Simulation summary

ωB97M-V/SMD//B3LYP-D4 with no outer waters run on aqueous [Sn(C2H6O7P2)(OH)2(H2O)2], octahedral, singlet, ligand bound by 2 phosphoryl O, protonated at alcohol O and phosphoryl O ×2; ligand, in any protonation state: 1-hydroxyethane-1,1-diphosphonate finished: lowest Wiberg bond order from Sn to the ligand's phosphoryl O = 0.44, highest Wiberg bond order from Sn to the ligand's phosphoryl O = 0.45, lowest Sn–OH Wiberg bond index = 0.58, WBI_max(Sn–OH) = 0.68, smallest WBI between Sn and a coordinated water molecule = 0.33, max Wiberg BO for Sn–aqua bonds = 0.36